[HSE06] K3NbWO7 (space group Cmc2_1): calculated least direct gap = 3.19 eV